First-principles data

We ran PBEsol on InGaAl2P4 (space group Pm) ((2+2) SL) and found that its calculated density is 3.498 g cm⁻³, its average nearest-neighbor distance ⟨dNN⟩ is 2.380 Å, its a-axis lattice constant is 6.788 Å, its cell length b is 3.923 Å, its length of lattice vector c is 12.92 Å and its conventional unit cell angle β is 90.08 °.